First-principles data

formula; space group; functional; calculated minimum direct energy gap [eV]
CdZn₂O₃; #36; HSE06 hybrid DFT; 1.803